Computed values

a Ga vacancy near the interface of Al2O3 on Ga-terminated GaAs(001), 0.8 Å into the GaAs from interface 1, the upper cation-terminated (001) face of GaAs against Al2O3, at a site bonded to 2 As + 2 O / r2SCAN meta-GGA (remark: one site in one model; shallow levels aren't counted; includes a wider rearrangement of the stack) / stable charge state at the VBM of GaAs: 1 e / favored charge state under n-type-limit conditions, E_F = E_C of GaAs: -1 e
H interstitial near the interface between HfO2 and Ga-terminated GaAs(001), 5.4 Å into the GaAs from interface 2, the lower cation-terminated (001) face of GaAs against HfO2, bonded to 1 As + 1 Ga at charge +1, bonded to 1 Ga at charge -1 / TASK (remark: one site in one model; shallow levels aren't counted; its depth differs with its charge) / stable charge state at the VBM of GaAs: 1 e / favored charge state under n-type-limit conditions, E_F = E_C of GaAs: -1 e